PBE predicts that the (11-20) surface of GaAl2P3 [P3m1] (5.8 Å film) has a γ_surf of 0.90 J/m^2. PBEsol gives the (001) surface of C11b NbSi2 [I4/mmm] (8.2 Å film) (remark: doubtful: it includes the strain energy of another functional's geometry) a γ_surf of 2.04 J/m^2. PBE predicts that the (11-20) surface of AgScS2 [R3m] (7.5 Å film) has a γ_surf of 0.43 J/m^2. MACE-MPA-0 (machine-learned potential) gives the (10-10) surface of CdMnTe2 [P-3m1] (3.7 Å film) (remark: not the ground state) a γ_surf of 0.25 J/m^2. PBE gives the (001) surface of Ta2B [Pbcn] (11.3 Å film) (remark: doubtful: it includes the strain energy of another functional's geometry) a γ_surf of 3.07 J/m^2. LDA predicts that the (010) surface of monoclinic NbWCN [#8] (5.8 Å thick film) has a γ_surf of 3.73 J/m^2. WC gives the (11-20) surface of trigonal ordered ZnS₀.₂₅Se₀.₅Te₀.₂₅ [#156] (10.0 Å thick film) (remark: doubtful: it includes the strain energy of another functional's geometry) a γ_surf of 0.27 J/m^2. rSCAN predicts that the (11-20) surface of AgAuSSe [R3m] (6.0 Å film) (remark: doubtful: it includes the strain energy of another functional's geometry) has a γ_surf of 0.12 J/m^2.